First-principles data

HISS run on interstitial H near the interface of Al2O3 on Al0.25Ga0.75N(0001), 3.8 Å into the amorphous Al2O3 from interface 1, the Ga face, (0001), of Al0.25Ga0.75N against Al2O3, bonded to 1 O at charge +1, bonded to 2 Al at charge -1 (remark: one site in one model; its depth differs with its charge; the same calculation in HSE06 missed its lab check) finished: defect transition level (+1/-1) above E_V of Al0.25Ga0.75N = 3.47 eV
HSE06 run on vacant N site near the interface of Si3N4 on both polar faces of Al0.25Ga0.75N, 5.3 Å from the N-face Al0.25Ga0.75N (000-1) interface (interface 2) into the amorphous Si3N4, bonded to 3 Si (remark: one site in one model; a metastable level; includes a wider rearrangement of the stack; this method missed its lab check) finished: defect transition level (+2/+1) above E_V of Al0.25Ga0.75N = 1.82 eV, (+2/+1) charge transition level below the CBM of Al0.25Ga0.75N = 1.90 eV, E_t − E_v (+2/+1), a-Si3N4 = 1.12 eV, E_c − E(+2/+1), amorphous Si3N4 = 3.32 eV